DFT results

With HSE06 at r²SCAN's lattice, we obtain for a complex of nitrogen replacing oxygen and nitrogen replacing oxygen (NO–NO) in hexagonal lanthana (Q = +4, O site with 4 nearest neighbours, Ci (near-C2h) symmetry) a d(N–N) at the defect of 1.103 Å.

With PBEsol at r²SCAN's lattice, we obtain for a complex of germanium replacing gallium and interstitial nitrogen (Ge_Ga–Nᵢ) in wurtzite gallium(III) nitride (P6₃mc) (q = +1, point group C1, approximately Cs) a d(N–N) at the defect of 1.336 Å.